- NiCoO3 (space group P-1), neutral O vacancy: r²SCAN+U total magnetic moment difference (cell with one vacancy minus perfect cell) 2 μB